First-principles data

Task: estimate the GGA-PBEsol result for the (11-20) hexagonal Au$_3$Ag$_2$In surface [P-6m2] (8.9 Å film).
Answer: surface energy σ 0.9 J/m²

Q: What does vdW-DF3-opt1 give for the (110) orthorhombic InGeI$_3$ surface [Cmcm] (12.4 Å film) (remark: doubtful: it includes the strain energy of another functional's geometry)?
A: The surface energy σ is 0.3 J/m².

Q: What does GGA-PBEsol give for the (11-20) surface of Mo2AlC [R3m] (6.0 Å film)?
A: The surface energy σ is 2.8 J/m².

Task: estimate the r²SCAN result for the (11-20) trigonal ordered Cd$_{0.75}$Hg$_{0.25}$Te surface [P3m1] (11.5 Å film).
Answer: surface energy σ 0.2 J/m²

Task: estimate the GGA-PBEsol result for the (110) tetragonal Pd$_4$AuZn$_5$ surface [P4/mmm] (4.1 Å film).
Answer: surface energy σ 1.5 J/m²

Task: estimate the PET-OMAD-S+D3(BJ) (machine-learned potential) result for the (100) surface of RbCa2Cl5 [Immm] (6.3 Å film).
Answer: surface energy σ 0.5 J/m²

Task: estimate the GGA-PBEsol result for the (10-10) hexagonal Y$_3$PtAl$_3$Ge$_2$ surface [P-62m] (12.0 Å film).
Answer: surface energy σ 1.2 J/m²

Task: estimate the GGA-PBEsol result for the (10-10) rhombohedral CoSnF$_6$ surface [R-3] (6.0 Å film).
Answer: surface energy σ 0.5 J/m²

Q: What does HSE give for the (110) pyrite-type PbO$_2$ surface (5.7 Å film) (remark: doubtful: it includes the strain energy of another functional's geometry)?
A: The surface energy σ is 1.1 J/m².

Q: What does r2SCAN+rVV10 give for the (100) orthorhombic HfNiGe$_2$ surface [Pmn2$_1$] (3.9 Å film) (remark: doubtful: it includes the strain energy of another functional's geometry)?
A: The surface energy σ is 1.4 J/m².

Task: estimate the HISS result for the (10-10) trigonal Co$_2$AuCuSn$_4$ surface [P-3m1] (3.5 Å film) (remark: doubtful: it includes the strain energy of another functional's geometry).
Answer: surface energy σ 0.3 J/m²

Q: What does PET-OMat-S (machine-learned potential) give for the (100) tetragonal BaCuGe$_3$ surface [I4mm] (9.0 Å film)?
A: The surface energy σ is 0.5 J/m².

Q: What does HSE give for the (110) tetragonal Pt$_4$Pd$_4$Bi surface [I4/mmm] (12.0 Å film) (remark: doubtful: it includes the strain energy of another functional's geometry)?
A: The surface energy σ is 1.8 J/m².

Q: What does MACE-MPA-0 (machine-learned potential) give for the (11-20) surface of CsCrSe2 [R-3m] (5.8 Å film)?
A: The surface energy σ is 0.3 J/m².

Task: estimate the MS-PBEl result for the (101) tetragonal Ti$_5$Se$_4$ surface [I4/m] (12.9 Å film) (remark: doubtful: it includes the strain energy of another functional's geometry).
Answer: surface energy σ 1.3 J/m²

Q: What does r2SCAN+rVV10 give for the (001) cubic SrGeF$_6$ surface [Fm-3m] (12.6 Å film)?
A: The surface energy σ is 0.4 J/m².

Task: estimate the AM05 result for the (001) monoclinic Ti$_8$C$_2$N surface [C2/m] (13.4 Å film) (remark: doubtful: it includes the strain energy of another functional's geometry).
Answer: surface energy σ 2.1 J/m²

Task: estimate the GGA-PBEsol result for the (100) tetragonal Li$_2$InSbSe$_4$ surface [I-4m2] (13.9 Å film).
Answer: surface energy σ 0.3 J/m²

Q: What does r²SCAN give for the (110) surface of Sr4AuGa [P4/mmm] (10.9 Å film)?
A: The surface energy σ is 0.5 J/m².

Q: What does PET-OMAD-S (machine-learned potential) give for the (101) surface of InGa2Te4 [I-42m] (10.9 Å film)?
A: The surface energy σ is 0.3 J/m².

Q: What does HSE12 give for the (101) tetragonal Co$_2$Pt$_3$Cu surface [P4/mmm] (5.2 Å film) (remark: doubtful: it includes the strain energy of another functional's geometry)?
A: The surface energy σ is 1.9 J/m².

Task: estimate the PET-OMat-S (machine-learned potential) result for the (010) orthorhombic In$_2$GaSb$_3$ surface [Imm2] (6.8 Å film).
Answer: surface energy σ 0.4 J/m²

Q: What does GGA-PBEsol give for the (10-10) hexagonal UOs$_2$ surface [P6$_3$/mmc] (9.3 Å film)?
A: The surface energy σ is 2.8 J/m².

Task: estimate the GGA-PBEsol result for the (110) cubic KVCl$_6$ surface [F-43m] (10.2 Å film).
Answer: surface energy σ 0.0 J/m²

Task: estimate the HSE result for the (001) orthorhombic Ni$_5$Si surface [Pmmn] (9.8 Å film) (remark: doubtful: it includes the strain energy of another functional's geometry).
Answer: surface energy σ 2.0 J/m²

Task: estimate the GGA-PBEsol result for the (110) cubic BaF$_2$ surface [Fm-3m] (6.5 Å film).
Answer: surface energy σ 0.5 J/m²
Experimentally, BaF2 (fluorite, Fm-3m) has a surface energy of 0.28 J/m² (controlled cleavage).

Q: What does GGA-PBEsol give for the (11-20) rhombohedral CdInPSe surface [R3m] (4.2 Å film)?
A: The surface energy σ is 0.4 J/m².

Q: What does r²SCAN give for the (100) orthorhombic Hf$_3$CoGe$_2$ surface [Pnma] (15.8 Å film)?
A: The surface energy σ is 1.8 J/m².

Q: What does mBEEF give for the (10-11) surface of Ta6Mo [R-3] (8.2 Å film) (remark: doubtful: it includes the strain energy of another functional's geometry)?
A: The surface energy σ is 2.8 J/m².

Q: What does GGA-PBEsol give for the (110) monoclinic BaPdO$_3$ surface [C2/m] (9.7 Å film)?
A: The surface energy σ is 0.5 J/m².

Q: What does HISS give for the (001) monoclinic V$_{10}$Mn surface [C2/m] (14.6 Å film) (remark: doubtful: it includes the strain energy of another functional's geometry)?
A: The surface energy σ is 2.8 J/m².

Q: What does HSE12s give for the (010) orthorhombic Au$_3$AgSn$_2$ surface [Cmcm] (7.6 Å film) (remark: doubtful: it includes the strain energy of another functional's geometry)?
A: The surface energy σ is 0.7 J/m².